{"formula": "3C-SiC", "case": "Rh_Si, 3C polytype, charge 0, spin 1/2, about C3v symmetry, nucleus: Si with 4 C at 1.86 to 1.89 Å, 3.1 Å from the atom with the most spin, mean of 3 alike", "xc": "HSE06", "remark": "the isotropic part lacks core polarization", "isotropic ²⁹Si hyperfine coupling a [MHz]": 13.5, "axial ²⁹Si hyperfine coupling b (A∥ = a + 2b) [MHz]": -0.38}